Calculated properties

double perovskite cesium silver antimony bromide [Fm$\bar{3}$m, #225] | HSE06 | calculated band-gap energy 1.63 eV; vs experiment: band gap = 1.64 eV (double perovskite, indirect)
B$_4$HfTi [P6/mmm, #191] | LDA | calculated band-gap energy 0.00 eV